Simulation summary

C10H18O5 (C2, #5) | r2SCAN+rVV10 | closest H–O contact distance 0.99 Å | closest C–H contact distance 1.09 Å | closest C–O contact distance 1.42 Å
Na2CuP (Cmcm, #63) | r2SCAN shifted to the HSE06 gap | zero-frequency electronic refractive index 2.88 | ion-clamped dielectric constant 8.31 | birefringence in the long-wavelength limit 0.853 | birefringence at 589 nm 1.018 | photon energy at which the direct absorption coefficient reaches 1 μm⁻¹ 1.72 eV | theoretical absorption threshold measured from the band-gap energy 0.41 eV
γ-chlorpropamide (C10H13ClN2O3S) | r2SCAN+rVV10 | N 2p PDOS per atom integrated over occupied states 3.8 | nitrogen 2p band centre (filled states only, valence band top at zero) -4.81 eV | S 3p PDOS per atom integrated over occupied states 1.5 | sulfur 3p band centre (filled states only, valence band top at zero) -7.13 eV | Cl 3p PDOS per atom integrated over occupied states 5.1 | chlorine 3p band centre (filled states only, valence band top at zero) -2.90 eV
C12H32Br2CuO10 (P-1, #2) | r2SCAN+rVV10 | O 2p PDOS per atom integrated over occupied states 4.7 | oxygen 2p band centre (filled states only, valence band top at zero) -4.53 eV | Br 4p PDOS per atom integrated over occupied states 5.6 | bromine 4p band centre (filled states only, valence band top at zero) -1.14 eV
Ti3VIn2C2 (P3m1, #156) | r²SCAN | formation energy -0.7 eV/atom
CaY2Sc (P4/mmm) | r²SCAN | EFG tensor eigenvalue V_zz for Ca -1.00 ×10²¹ V/m² | Ca quadrupolar asymmetry parameter η_Q 0.00 | magnitude of the Ca quadrupole coupling constant 0.986 MHz | highest Ca NQR frequency 0.211 MHz | EFG tensor eigenvalue V_zz for Y -0.35 ×10²¹ V/m² | Y quadrupolar asymmetry parameter η_Q 0.00
MgNi2O4 (I41/a, #88) | r2SCAN+U | magnitude of the Ni quadrupole coupling constant 18.1 MHz | highest Ni NQR frequency 9.13 MHz | EFG tensor eigenvalue V_zz for O -6.01 ×10²¹ V/m² | O quadrupolar asymmetry parameter η_Q 0.73 | magnitude of the O quadrupole coupling constant 3.72 MHz | highest O NQR frequency 1.03 MHz
Sr2CaBiO6 (R-3, #148) | r²SCAN | theoretical SOC-corrected band gap 0.00 eV
Sr2HgSbP (Cmc21, #36) | r2SCAN+rVV10 | energy above the ground-state hull 4 meV atom⁻¹ | cohesive energy E_c 3.18 eV/atom | density 5.92 g cm⁻³ | ΔH_f (incl. SOC) -1.003 eV/atom
CsNa(BF4)2 (R-3) | r²SCAN | Cs 5p PDOS per atom integrated over occupied states 6.0 | cesium 5p band centre (filled states only, valence band top at zero) -3.42 eV | B 2p PDOS per atom integrated over occupied states 0.8 | boron 2p band centre (filled states only, valence band top at zero) -3.98 eV | F 2p PDOS per atom integrated over occupied states 5.6 | fluorine 2p band centre (filled states only, valence band top at zero) -1.68 eV
Nb4Re (R-3m, #166) | r²SCAN | free-carrier plasma frequency 6.27 eV | rms band velocity at the Fermi level 5.87 ×10⁵ m/s | product of resistivity and mean free path 8.01 ×10⁻¹⁶ Ω m² | lowest Drude plasma frequency 5.74 eV | maximum Drude plasma frequency 6.51 eV | figure of merit ρλ along the optimal transport axis 7.30 ×10⁻¹⁶ Ω m²
CrRh6Ir2 (C2/m, #12) | r²SCAN | magnetic moment per atom 0.0 μB per atom